DFT results

Within r²SCAN, NbP2 (niobium diphosphide) (C2/m, no. 12) (-1% biaxial strain parallel to (001)) is found to have a d_max from P to its first coordination shell of 2.857 Å and a (001) out-of-plane strain of 0.713 %. PtTi4S5Se5 (P3m1, no. 156) was studied in r²SCAN (remark: doubtful: it includes the strain energy of another functional's geometry), where its formation energy per atom equals -1.21 eV/atom. Within HISS, ordered Mg0.5Hg0.5S0.25Se0.75 (P3m1, no. 156) (-3% biaxial strain parallel to (10-10)) is found to have a volume per atom of 25.8 Å³ per atom. Cd2SnSiP4 (I-4) (+2.4% biaxial strain in the (110) plane) was studied in PBEsol (remark: doubtful), where its one-third of the trace of the high-frequency dielectric tensor equals 12.35 and its direction-averaged n(0) equals 3.514. La2AsSe (R-3m, no. 166) was studied in PBEsol, where its theoretical band gap equals 0.00 eV. Within HSEsol, Al3Ga3InP7 (R3m, no. 160) (lattice fixed to that of InGa3Al3As7) is found to have a theoretical band gap of 1.45 eV. Within r²SCAN+rVV10, ordered Hg0.25Zn0.75Se0.5Te0.5 (P3m1, no. 156) (under uniaxial strain of -1.5% in the [11-20] direction) is found to have a theoretical band gap of 0.00 eV. Mg2Zn3S4Se (R3m) was studied in PBEsol, where its lowest zone-center optical phonon frequency (negative if imaginary) equals 40.45 1/cm, its one-third of the trace of the high-frequency dielectric tensor equals 5.468, its in-plane (⊥ c) lattice thermal conductivity at 300 K equals 13.88 W/m-K and its direction-averaged n(0) equals 2.338. Within r²SCAN, CoMnTiGe (F-43m, no. 216) is found to have a mh* (harmonic average over directions) of 0.414 mₑ. Within MACE-MPA-0 (machine-learned potential), ZrRh2Li (P4/mmm) (+3.6% shear strain between [110] and [001]) is found to have an energy difference ΔE with respect to the unstrained lattice of 4.351 meV atom⁻¹ and a τ_shear of 2.511 GPa. Within vdW-DF-C09, PS (C2/c, no. 15) is found to have a lowest zone-center optical phonon frequency (negative if imaginary) of -32.78 1/cm. Within r²SCAN+D4, MgCs2BrClI2 (Immm, no. 71) is found to have a static k value of 8.0. ordered Ba2Al0.5Ga0.5Te4 (Pm, no. 6) was studied in PET-OMat-S (machine-learned potential), where its polycrystalline transverse sound velocity equals 1.564 km/s and its Debye temperature from elastic wave velocities equals 154.2 K. Within rigid-ion Morse (force field), Sr3Cr2O6 (I4/mmm) is found to have a G_Hill of 44.18 GPa, an E_VRH of 116.9 GPa, a C11 of 166.3 GPa, a C12 of 138.2 GPa, a C13 of 54.86 GPa and a C33 of 174.5 GPa. Cu3TaS4 (copper tantalum sulfide) (P-43m, no. 215) was studied in HSE06, where its volume per atom equals 19.2 Å³ per atom. ThSi2-type yttrium disilicide was studied in LDA, where its electronic DOS in a window of about ±0.2 eV centered on the Fermi energy equals 0.410 states/eV per atom. Ti4CoP (I422) was studied in PBEsol, where its electronic DOS in a window of about ±0.2 eV centered on the Fermi energy equals 1.239 states/eV per atom, its G_Hill equals 48.62 GPa, its E_VRH equals 132.4 GPa, its C11 equals 210.3 GPa, its C12 equals 156.1 GPa and its C13 equals 121.3 GPa. Within HSE12, Bi2Sr4O (I4mm, no. 107) is found to have a theoretical band gap of 1.70 eV. Ca3Sr3GeO8 (C2/m, no. 12) (-1.5% biaxial strain parallel to (001)) was studied in HSE06, where its theoretical minimum direct band gap equals 3.739 eV. ordered Cd0.2Zn0.8Se0.8Te0.2 (R3m, no. 160) was studied in GAM (remark: without LO-TO splitting), where its ω_max(Γ) equals 207 1/cm. Zn4CoMn (P4/mmm, no. 123) (under uniaxial strain of -2% in the [100] direction) was studied in r²SCAN (remark: doubtful), where its lowest zone-center optical phonon frequency (negative if imaginary) equals 71.52 1/cm. Within HSE06, ZnNiCoGe (I-4m2, no. 119) is found to have an electronic DOS in a window of about ±0.2 eV centered on the Fermi energy of 0.254 states/eV per atom and an average vF of 7.751 10⁵ m/s. Within PET-MAD-S 1.6 (machine-learned potential), ordered Hg0.8Zn0.2S0.8Te0.2 (Imm2, no. 44) is found to have a bulk modulus B0 of 54 GPa. Within HSE06, ZnPd2Sr (R-3m, no. 166) (remark: without LO-TO splitting) is found to have an ω_max(Γ) of 195 1/cm.